Task: estimate the MS-B86bl result for Ti<sub>2</sub>TaAl<sub>5</sub> [Pmmm].
Answer: density of states within about 0.2 eV of the Fermi level 0.401 states/eV per atom

Q: What does OFR2 give for Y<sub>2</sub>AsSe [Pmmn]?
A: The density of states within about 0.2 eV of the Fermi level is 0.288 states/eV per atom.

Q: What does r²SCAN+D3(BJ) give for HfTiGeSi3 [C2]?
A: The density of states within about 0.2 eV of the Fermi level is 0.312 states/eV per atom.

Q: What does rVV10 give for V<sub>3</sub>S<sub>2</sub> [I4/mmm] (under an applied pressure of 1.5 GPa)?
A: The density of states within about 0.2 eV of the Fermi level is 0.713 states/eV per atom.

Q: What does DFT (PBEsol) give for ScCo3Al2 [P4/mmm]?
A: The density of states within about 0.2 eV of the Fermi level is 0.493 states/eV per atom, the shear modulus (Hill average) is 93.76 GPa, the Young's modulus (Hill average) is 237.0 GPa, the elastic constant C11 is 262.7 GPa, the elastic constant C12 is 117.8 GPa and the elastic constant C13 is 115.3 GPa.

Q: What does DFT-LDA give for C15 ZrCo<sub>2</sub> [Fd-3m] (+0.8% uniaxial deformation along [001])?
A: The density of states within about 0.2 eV of the Fermi level is 1.178 states/eV per atom, the energy relative to the unstrained cell is 0.560 meV/atom and the uniaxial stress, positive in tension is 1.724 GPa.

Q: What does r2SCAN meta-GGA give for HfNb<sub>2</sub>Mo [P4/mmm] ([001], [100] shear strain component = +1.5%)?
A: The density of states within about 0.2 eV of the Fermi level is 1.164 states/eV per atom, the mean Fermi velocity is 4.281 10⁵ m/s, the energy relative to the unstrained cell is 0.120 meV/atom and the shear stress is 0.267 GPa.

Q: What does N12 give for MgRh<sub>2</sub>Ga [Fm-3m]?
A: The density of states within about 0.2 eV of the Fermi level is 0.299 states/eV per atom and the mean Fermi velocity is 7.508 10⁵ m/s.

Task: estimate the DFT (PBEsol) result for CoPdSi [F-43m].
Answer: density of states within about 0.2 eV of the Fermi level 0.613 states/eV per atom, mean Fermi velocity 4.486 10⁵ m/s, shear modulus (Hill average) 66.01 GPa, Young's modulus (Hill average) 178.0 GPa, elastic constant C11 331.2 GPa and elastic constant C12 127.9 GPa

Task: estimate the r2SCAN meta-GGA result for YZn<sub>2</sub> [P-62m].
Answer: density of states within about 0.2 eV of the Fermi level 0.753 states/eV per atom

Task: estimate the HSE06 hybrid DFT result for CaAu<sub>5</sub> [P6/mmm].
Answer: density of states within about 0.2 eV of the Fermi level 0.260 states/eV per atom

Task: estimate the SCAN result for HfPdNiGa [F-43m].
Answer: density of states within about 0.2 eV of the Fermi level 0.590 states/eV per atom and mean Fermi velocity 4.188 10⁵ m/s

Task: estimate the HSE06 hybrid DFT result for Ti<sub>2</sub>V<sub>3</sub>C<sub>4</sub> [C2/m] (under an applied pressure of 12 GPa).
Answer: density of states within about 0.2 eV of the Fermi level 0.285 states/eV per atom

Task: estimate the r²SCAN+SOC result for La<sub>3</sub>Zn<sub>2</sub>Ga [P4/mmm].
Answer: density of states within about 0.2 eV of the Fermi level 1.034 states/eV per atom

Q: What does DFT (PBEsol) give for Ru<sub>5</sub>Ni [P-6m2] (+1.2% uniaxial deformation along [1-100])?
A: The density of states within about 0.2 eV of the Fermi level is 0.962 states/eV per atom, the energy relative to the unstrained cell is 2.628 meV/atom and the uniaxial stress, positive in tension is 5.467 GPa.

Task: estimate the r2SCAN meta-GGA result for YPd<sub>2</sub>Sn [Fm-3m] (under an applied pressure of 2.5 GPa).
Answer: density of states within about 0.2 eV of the Fermi level 0.473 states/eV per atom, mean Fermi velocity 5.433 10⁵ m/s, Drude plasma energy (mean over directions) 4.552 eV and resistivity times mean free path, ρλ (mean over directions) 14.22 10⁻¹⁶ Ω m²

Task: estimate the LAK result for Lu<sub>2</sub>PdAg [P4/mmm] (+1.5% uniaxial deformation along [110]) (remark: doubtful).
Answer: density of states within about 0.2 eV of the Fermi level 0.521 states/eV per atom and mean Fermi velocity 7.152 10⁵ m/s

Q: What does rSCAN give for molybdenum monoarsenide [P4/nmm]?
A: The density of states within about 0.2 eV of the Fermi level is 0.519 states/eV per atom and the mean Fermi velocity is 5.463 10⁵ m/s.

Q: What does HSE06 hybrid DFT give for FeCd2Ag [P4/mmm]?
A: The density of states within about 0.2 eV of the Fermi level is 0.326 states/eV per atom and the spin polarisation near the Fermi level is -31.12 %.

Task: estimate the r2SCAN meta-GGA result for MnPd<sub>2</sub>Cu [Fm-3m].
Answer: density of states within about 0.2 eV of the Fermi level 0.204 states/eV per atom, mean Fermi velocity 8.634 10⁵ m/s, spin polarisation near the Fermi level -5.42 % and largest spin moment on one atom 4.219 μB

Task: estimate the HISS+SOC result for YZr2Au [P4mm].
Answer: density of states within about 0.2 eV of the Fermi level 0.539 states/eV per atom and mean Fermi velocity 4.103 10⁵ m/s

Q: What does HSE06 hybrid DFT give for AgCuSb [F-43m] (-4.5% biaxial strain parallel to (001))?
A: The density of states within about 0.2 eV of the Fermi level is 0.305 states/eV per atom, the mean Fermi velocity is 10.33 10⁵ m/s and the mean in-plane stress, positive in tension is -2.471 GPa.

Task: estimate the r²SCAN+SOC result for Rb<sub>2</sub>HgF<sub>5</sub> [P4/mmm] (at the lattice parameters of Cs<sub>2</sub>HgF<sub>5</sub>).
Answer: density of states within about 0.2 eV of the Fermi level 0.764 states/eV per atom

Q: What does MS0 give for W3Rh [Pm-3m] (on the lattice of W3Ag)?
A: The density of states within about 0.2 eV of the Fermi level is 0.960 states/eV per atom and the mean Fermi velocity is 5.867 10⁵ m/s.

Task: estimate the r2SCAN meta-GGA result for Mg<sub>3</sub>Sc<sub>4</sub>Ti [P4/mmm].
Answer: density of states within about 0.2 eV of the Fermi level 0.910 states/eV per atom

Task: estimate the MS-PBEl result for TiIrCoAl [F-43m] (under an applied pressure of 4 GPa).
Answer: density of states within about 0.2 eV of the Fermi level 0.265 states/eV per atom, mean Fermi velocity 4.626 10⁵ m/s, spin polarisation near the Fermi level 99.99 % and largest spin moment on one atom 1.227 μB

Task: estimate the r2SCAN meta-GGA result for SrNiCuZn [R3m].
Answer: density of states within about 0.2 eV of the Fermi level 0.449 states/eV per atom, mean Fermi velocity 5.247 10⁵ m/s, Drude plasma energy (mean over directions) 4.816 eV, Drude plasma energy (in the basal plane) 5.640 eV, resistivity times mean free path, ρλ (mean over directions) 14.07 10⁻¹⁶ Ω m² and resistivity times mean free path, ρλ (in the basal plane) 10.59 10⁻¹⁶ Ω m²

Q: What does rev-vdW-DF2 give for Y4PNS2 [P2/m]?
A: The density of states within about 0.2 eV of the Fermi level is 0.295 states/eV per atom.

Task: estimate the vdW-DF3-opt1 result for CuNi4AlP [P4/mmm].
Answer: density of states within about 0.2 eV of the Fermi level 0.497 states/eV per atom

Task: estimate the DFT-LDA result for VIr [Pm-3m].
Answer: density of states within about 0.2 eV of the Fermi level 2.018 states/eV per atom, mean Fermi velocity 2.858 10⁵ m/s, spin polarisation near the Fermi level 13.16 % and largest spin moment on one atom 0.689 μB

Q: What does HSE06 hybrid DFT give for AgIrCuAl<sub>3</sub> [P2/m] (at the lattice parameters of RuIrCuAl<sub>3</sub>)?
A: The density of states within about 0.2 eV of the Fermi level is 0.284 states/eV per atom.

Q: What does r²SCAN+SOC give for AlTiPt<sub>6</sub> [P4/mmm]?
A: The density of states within about 0.2 eV of the Fermi level is 0.472 states/eV per atom.